## Ba₂TeSe₃ in P2₁, no. 4
r²SCAN+rVV10 results
net magnetic moment: 0.00 μB per atom

## Mg₄Fe₂TiO₈ in I4/mmm, no. 139
HSE results
net magnetic moment: 0.00 μB per atom

## BaSrTiO₄ in C2/m, no. 12
r²SCAN results
density: 4.81 g/cm³
cohesive energy: 6.11 eV/atom

## TcPt in P-6m2
r²SCAN results
net magnetic moment: 0.00 μB per atom

## Mn2Al in I4/mmm
r²SCAN results
largest atomic moment: 3.12 μB
magnetisation: 0.00 T
size of the spin polarisation at Fermi level: 0.0 %
lead of parallel spins over the best other order: -41 meV per magnetic atom

## La₃Y₂Sb₃As in P6₃/mcm, no. 193
r²SCAN results
volume: 29.6 Å³ per atom

## Rb₂MnTiCl₆ in C2/m, no. 12
HSE results
volume: 28.0 Å³ per atom

## U₃CS in Cmcm, no. 63
r²SCAN results
formation energy: -0.67 eV per atom